Computed values

Q: What does rev-vdW-DF2 give for an ordered monolayer of the alcohol C10H5F17O (R-OH → RO* + H*, R = 1H,1H,2H,2H-perfluorodecyl, H* on a surface anion) on bare Ga2O3(010) in its β phase (2.91 molecules/nm², 2 per cell) (remark: not checked against measurements; the uncoated surface has a lower, rebuilt form)?
A: The grafting energy per molecule from the vapour onto the ungrafted surface (favourable when negative) is -2.66 eV and the reaction energy per unit area relative to the uncoated surface and gas-phase molecules (negative = favorable) is -7.7 eV/nm².

Task: estimate the rev-vdW-DF2 result for CH2NH adsorbed on the Al/Cu-terminated (001) surface of η2-CuAl, indexed with b < c < a (remark: this method missed its lab check).
Answer: adsorption energy (negative values indicate binding) -2.18 eV and ΔEf (vs. CH4(g), NH3(g), H2(g)) 0.22 eV

Task: estimate the transition-state theory on HSE06-D3(BJ)//r2SCAN+rVV10 result for the reaction O-AlMe2* + H2O → O-AlMe(OH)* + CH4 (co-reactant's ligand exchange; following O-H* + AlMe3 → O-AlMe2* + CH4; the grafted Al is bonded to one O and one OH of the surface) on OH-covered a-Ta2O5 with 4.7 OH sites per nm² (1.27 nm² supercell) (remark: r2SCAN+rVV10 missed its lab check on barriers; a lower path may exist; one patch of a glass that a learned potential made).
Answer: log10 of the rate constant (s⁻¹) for reaction from the adsorbed state at 300 °C 3.3 and log10 of the rate constant (s⁻¹) for reaction from the adsorbed state at 400 °C 4.6

Task: estimate the HSE06 result for the (S_Ge–V_Ge) defect complex in diamond-cubic germanium (at the measured lattice, charge -1, spin 1/2, about Cs symmetry, nucleus: Ge with 4 Ge at 2.46 to 2.53 Å, 2.53 Å from the atom with the most spin, mean of 2 alike) (remark: probably depends on the cell's size; sensitive to the k-mesh; the isotropic part lacks core polarization).
Answer: smallest-magnitude principal value of the ⁷³Ge hyperfine tensor -24.8 MHz, intermediate-magnitude principal value of the ⁷³Ge hyperfine tensor -25.6 MHz and ⁷³Ge A-tensor eigenvalue of largest magnitude -35.8 MHz

Q: What does G0W0@ωB97X-D3(BJ)//ωB97X-D3(BJ) give for gaseous Co(SiCl3)(CO)4 (name: tetracarbonyl(trichlorosilyl)cobalt) (remark: not checked against measurements)?
A: The negative of the energy of occupied level 13 relative to vacuum, counted from the highest, degenerate levels grouped is 16.5 eV, the negative of the energy of occupied level 14 relative to vacuum, counted from the highest, degenerate levels grouped is 17.0 eV, the negative of the energy of occupied level 15 relative to vacuum, counted from the highest, degenerate levels grouped is 17.3 eV, the negative of the energy of occupied level 16 relative to vacuum, counted from the highest, degenerate levels grouped is 18.0 eV, the negative of the energy of occupied level 17 relative to vacuum, counted from the highest, degenerate levels grouped is 19.5 eV and the negative of the energy of occupied level 18 relative to vacuum, counted from the highest, degenerate levels grouped is 20.3 eV.

Task: estimate the ωB97M-V/SMD//B3LYP-D4 result for Ti–O bond cleavage in Ti(OH)3-OTi(OH)3 (a cluster model of TiO2) by H2O2 in aqueous solution with the reagent's O–O bond left intact (microsolvated by 3 extra waters, 1 mol/L etchant, metal binds the entering ligand first) (remark: this method missed its lab check; includes the metal's uptake of water; the metal may hold too few waters; forms with a further bridge, which can be much lower, were left out).
Answer: Gibbs free energy of the third intermediate (bond intact, new non-water ligand on the metal) relative to the separated reactants at 25 °C -36.3 kJ mol⁻¹ and G_rel of the 4th TS (Ti–O bond-breaking step, 25 °C, separated reactants as reference) 10.7 kJ mol⁻¹

Q: What does HSE06 on r2SCAN geometries give for an O atom (bonded to 3 Ga; 3.02 Å from the defect) at interstitial H (charge -1; as a hydroxyl; nearest metals Ga at 2.4 Å, Ga at 2.5 Å, Ga at 2.6 Å, Ga at 3.1 Å and Ga at 3.2 Å) in amorphous GaZnO_x (Ga/Zn = 5/1) (remark: such values missed their lab check; a learned potential made the glass; metals trap two of the electrons; includes a lasting rearrangement of the glass)?
A: The ¹⁷O quadrupole coupling C_Q (eQV_zz/h) is 5.99 MHz.

Task: estimate the ωB97M-V/C-PCM//B3LYP-D4 result for the scission of the Si–Si bond in the Si native oxide model cluster SiH(OSiH3)2-SiH3 by aqueous OH⁻ (3 additional explicit water molecules, 1 M etchant, associative mechanism) (remark: this method missed its lab check).
Answer: Gibbs energy of activation at 25 °C taken as the largest increase from the reactants or any preceding minimum 34.1 kJ mol⁻¹ and log10(k_Eyring/s⁻¹) per bond at 25 °C with 1 mol/L etchant 6.8

Task: estimate the r2SCAN result for the (B_Ga–Be_Ga) defect complex in wurtzite gallium(III) nitride (charge 0, Cs symmetry, local vibrational mode: the 7th highest of 11, in a phonon gap) (remark: its lab check passed, but had no case like this).
Answer: mode frequency (harmonic) 452 cm-1 and harmonic vibrational frequency with the defect's ¹¹B replaced by ¹⁰B 456 cm-1

Task: estimate the HSE06+D3(BJ) result for interstitial oxygen near the interface between amorphous HfO2 and monolayer MoS2 (0.1 Å into the monolayer MoS2 from interface 1, bonded to 1 S at charge 0, bonded to 1 H + 1 Hf at charge -2) (remark: one site in one model; the defect moves or rebonds away from this site; this method missed its lab check; includes rebonding).
Answer: mass-weighted displacement ΔQ between charge states 0 and -2 9.2 amu^½ Å

Task: estimate the PBEsol result for amorphous Mo45N30O25 (melt-quenched) (remark: a learned potential made the glass).
Answer: minimum O–O interatomic distance 2.33 Å, shortest O–N distance 2.28 Å, shortest O–Mo distance 1.78 Å, minimum N–N interatomic distance 2.45 Å, shortest N–Mo distance 1.82 Å and minimum Mo–Mo interatomic distance 2.28 Å

Q: What does optB88-vdW//rev-vdW-DF2 give for MoOCl4* → MoOCl3* + Cl* on Si-terminated tetragonal MoSi2(112) with 6.5 Cl/nm² preadsorbed (surface cell area 1.24 nm²) (remark: the same calculation in rev-vdW-DF2 missed its lab check on clean surfaces' barriers; the saddle has no imaginary mode on a rigid slab; the surface itself rearranges; the layer rearranges into a higher form than its reference, and a lower one may exist; may include a further rebuilding of the surface; any barrier to entering the layer is left out)?
A: The saddle-point energy with respect to the gaseous reactant is -0.48 eV.

Q: What does PBEsol give for the band of the antisymmetric Si-C stretch of CH3 bonded to Si (mixed with the rock of CH3 bonded to Si; one mode per cell) at the reacting site before the step O-SiMe3* + MgCp2 → O-Mg(C5H5)* + Si(C5H5)Me3 (earlier: SiMe3(NMe2) binds at O-H and loses NMe2 as HNMe2) on alpha-cristobalite SiO2 (101) surface carrying 4.9 × 10¹⁴ single silanols/cm² (cell area 1.6 nm²) (remark: such values missed their lab check in r2SCAN+rVV10; less sure, as it couples to atoms that were held)?
A: The harmonic normal-mode frequency is 670 cm-1.

Q: What does HSE06-D3(BJ)//r2SCAN+rVV10 give for the reaction Fe(OCH3)3* + 3 H* (on O) → Fe vacancy holding 3 H + Fe(OCH3)3(g) at a top Fe atom (originally bonded to 5 O) on pristine α-Fe2O3(01-12) (1.35 nm² surface cell) (remark: not checked against measurements)?
A: The ΔE_des of the etch product is 3.73 eV.

Task: estimate the PBEsol on HSE06 geometries result for C on O's site next to Ca on Al's site in alpha-Al2O3 (R-3c) (charge -1, spin 1, about C1 symmetry, nucleus: Al with 5 O at 1.87 to 2.03 Å and 1 C at 1.91 Å, 1.91 Å from the atom with the most spin) (remark: the isotropic part lacks core polarization).
Answer: a_iso(²⁷Al) -29.5 MHz and ²⁷Al anisotropic hyperfine constant b (A∥ = a + 2b) 1.04 MHz

Q: What does r2SCAN+rVV10//rev-vdW-DF2 give for the sublimation Dy2(C7H11O4)6(s) → Dy2(C7H11O4)6(g) (C7H11O4 has SMILES CCOC(=O)C=C([O-])OCC) (molecular crystal, space group P-1, 2 formula units per primitive cell) (remark: the same calculation in rev-vdW-DF2 missed its lab check on differences between like compounds; a free molecule wasn't fully relaxed)?
A: The sublimation energy at 0 K without ZPE is 265.2 kJ mol⁻¹ and the enthalpy of sublimation at 298 K, estimated as the static sublimation energy minus 2RT is 260.2 kJ mol⁻¹.

Task: estimate the r2SCAN-D4//ωB97X-D3(BJ) result for the gas-phase dissociative ionization e⁻ + ZrPh(OMe)3 → ZrPh(OMe)2 + OCH3⁺ (rearranged) + 2 e⁻ (remark: not checked against measurements).
Answer: 0 K thermochemical threshold energy 12.27 eV

Task: estimate the r2SCAN+rVV10 result for an individual bismuth atom adsorbed on Si(111) whose outermost atoms are each terminated by one chlorine atom (remark: this method missed its lab check on metal adatoms; the adatom is metastable, as it's lower once it enters or rearranges the surface).
Answer: adsorption energy relative to the free atom (negative = bound) -0.162 eV

Task: estimate the PBEsol on HSE06 geometries result for Sr on Hf's site next to Ta on Hf's site in HfZrO4 (Pc) (polar orthorhombic phase, Hf and Zr in alternate (001) planes, charge 0, spin 1/2, about C1 symmetry, nucleus: Zr with 7 O at 2.03 to 2.29 Å, 4.01 Å from the atom with the most spin) (remark: this charge is never the stable one; the isotropic part lacks core polarization).
Answer: axial hyperfine parameter b of ⁹¹Zr (defined by A∥ = a + 2b) -5.86 MHz

Task: estimate the r2SCAN+rVV10 + harmonic transition-state theory on rescaled rev-vdW-DF2 geometries and vibrations result for outward diffusion of O at the Al/Ru-terminated RuAl(110) surface (the most weakly bound atom of an adsorbed layer of 5.3 O atoms/nm² (4 per cell), with the others left on the surface, from its most stable site up to 2.15 Å deep to that on the surface) (remark: not checked against measurements; the slab may have a lower magnetic state).
Answer: log₁₀[k(200 °C)/s⁻¹] 11.3, log₁₀[k(300 °C)/s⁻¹] 11.5 and log₁₀[k(400 °C)/s⁻¹] 11.7

Q: What does optB88-vdW//rev-vdW-DF2 give for H2O* decomposition to OH* + H* over Rh(211) in the presence of coadsorbed ethylcyclopentadienyl (EtCp) at 1.7 nm⁻² (surface cell area 1.78 nm²) (remark: not checked against measurements)?
A: The reaction energy with each species adsorbed separately is -0.44 eV.

Q: What does HSE06 give for the oxygen vacancy with an added nitrogen atom near the interface of monoclinic HfO2(001) deposited on amorphous SiO2 (5.9 Å from interface 1, on the monoclinic HfO2 side) (remark: one site in one model; this method missed its lab check)?
A: The one third of the trace of the 14N hyperfine tensor A, atom with the most spin, charge state +2 is 31.0 MHz.

Q: What does PW6B95-D3(BJ)//ωB97X-D3(BJ) give for an intermediate of the gas-phase ligand exchange Ta((CH3)3CN)(N(CH3)2)3 + Al(CH3)2Cl → Ta((CH3)3CN)(N(CH3)2)2Cl + Al(N(CH3)2)(CH3)2 (on the singlet surface, new bonds made with the old ones still present) (remark: not checked against measurements)?
A: The enthalpy at 298 K with respect to the infinitely separated reactants is -144.9 kJ mol⁻¹.

Q: What does HSE06 give for the point defect Cr_Ga in zinc-blende gallium(III) phosphide (F-43m) (charge 0, spin 3/2, about C3v symmetry, nucleus: P with 4 Ga at 2.36 to 2.37 Å, 5.93 Å from the atom with the most spin, mean of 6 alike)?
A: The integrated spin magnetization in the atom's Voronoi volume is -0.012 electrons, the integrated s spin density inside the atomic PAW sphere is -0.001 electrons and the l = 1 component of the spin population in the atom's PAW sphere is -0.008 electrons.

Q: What does r2SCAN+rVV10 give for a neutral Bi atom on Si's site in clean As-terminated Si(001)-(2×1) (2.36 nm² surface cell) (remark: includes a rearrangement of the surface)?
A: The mean Bi–host bond length in the third atomic layer (under a dimer row) is 2.60 Å.

Task: estimate the LC-ωPBE-D3(BJ)/SMD//B3LYP-D4 result for Si-N cleavage at SiF2-NH in the silicon nitride ring model SiF2NH(SiH2NH) by HF + H3O⁺ (aq) (extra explicit H2O: 3, etchant: 1 mol/L, preassociated, mechanism: associative) (remark: this method missed its lab check; rough, as its top isn't a saddle; ωB97M-V's Si-N barriers are far below those from measured etch rates).
Answer: Gibbs energy of activation at 25 °C taken as the largest increase from the reactants or any preceding minimum 30.1 kJ mol⁻¹ and log₁₀(k_TST/s⁻¹) per bond (25 °C, [preassociated etchant] = 1 M) 7.5

Q: What does LAK ΔSCF on r2SCAN geometries give for a Ga atom (neighbours O at 1.82, 1.86, 1.87 and 1.91 Å; nearest metal In at 3.16 Å; 2.28 Å from the defect) at an O vacancy (charge +2; the missing O was bonded to 2 Ga and 1 Zn; nearest metals Zn at 2.0 Å, Ga at 2.3 Å, Ga at 2.6 Å, In at 3.0 Å and Ga at 3.7 Å) in amorphous In-Ga-Zn oxide (In:Ga:Zn = 1:4:1) (remark: not checked against measurements; a learned potential made the glass; includes a lasting rearrangement of the glass; without the cell's charged background, about 0.2 eV higher per unit of positive charge)?
A: The Ga 2p BE shift vs. mean Ga BE of the defect-free film is -0.34 eV.

Task: estimate the LAK on r2SCAN geometries result for an O atom (bonded to 2 In and 2 Zn; 3.28 Å from the defect) at interstitial H (charge -1; as H on metal; nearest metals In at 1.8 Å, In at 2.7 Å, Zn at 2.8 Å, Zn at 2.9 Å and Zn at 3.5 Å) in amorphous In-Ga-Zn-O (In:Ga:Zn = 2:1:1) (remark: such values missed their lab check; a learned potential made the glass; usually not the lowest form at this charge).
Answer: ¹⁷O quadrupole coupling C_Q (eQV_zz/h) 4.00 MHz

Q: What does transition-state theory on HSE06-D3(BJ)//r2SCAN+rVV10 give for the ligand transfer F* + GeCl4 → Cl* + GeFCl3, which hands Cl to a top La atom (originally bonded to 9 F) on (0001) LaF3 surface (1.33 nm² surface cell) (remark: r2SCAN+rVV10 missed its lab check on barriers; other bonds change too; the saddle may be that of another motion)?
A: The log10 r (r in s⁻¹ per free site) from the gas phase at 1 Torr, 150 °C is 2.6, the log10 r (r in s⁻¹ per free site) from the gas phase at 1 Torr, 250 °C is 2.3, the log10 r (r in s⁻¹ per free site) from the gas phase at 1 Torr, 350 °C is 2.1, the log10 of the rate constant (s⁻¹) from the adsorbed state at 150 °C is 6.0, the log10 of the rate constant (s⁻¹) from the adsorbed state at 250 °C is 7.3 and the log10 of the rate constant (s⁻¹) from the adsorbed state at 350 °C is 8.1.

Q: What does RPBE//rev-vdW-DF2 give for the reaction Ir(EtCp)(cod)* → Ir(EtCp)* + cod* on Ir(211) precovered with 7.7 NH per nm² (1.82 nm² cell, cod: 1,5-cyclooctadiene) (remark: the path may rise further; only an estimate, as no saddle converged)?
A: The saddle-point energy with respect to the gaseous reactant is 2.65 eV.

Q: What does HSE06 on r2SCAN geometries give for an O atom (bonded to 2 Ga and 1 Zn; 2.87 Å from the defect) at an O vacancy (charge 0; the missing O was bonded to 2 Ga and 1 Zn; nearest metals Ga at 1.7 Å, Zn at 1.9 Å, Ga at 2.9 Å, Ga at 3.0 Å and Ga at 3.6 Å) in amorphous GaZnO_x (Ga/Zn = 1/1) (remark: such values missed their lab check; a learned potential made the glass; includes a lasting rearrangement of the glass; the sign means little, as η is near 1)?
A: The ¹⁷O quadrupole coupling C_Q (eQV_zz/h) is 4.00 MHz.

Task: estimate the rev-vdW-DF2 result for gaseous Mn(C5H5)(C3H2F2)(CO)2 (C3H2F2 has SMILES C=C=C(F)F) (from the crystal structure (P-1, Z = 2, primitive cell)).
Answer: μ 4.48 D, lowest harmonic wavenumber 27 cm-1 and mean Mn–C bond distance 2.042 Å